Calculated properties

BaSnO2S (space group P4/mmm, No. 123) by DFT-PBE -> elastic constant C33 149.8 GPa, elastic constant C44 39.37 GPa, Poisson's ratio (Hill average) 0.233, longitudinal speed of sound in a polycrystal 5.320 km/s, transverse speed of sound in a polycrystal 3.139 km/s, elastic Debye temperature 391.6 K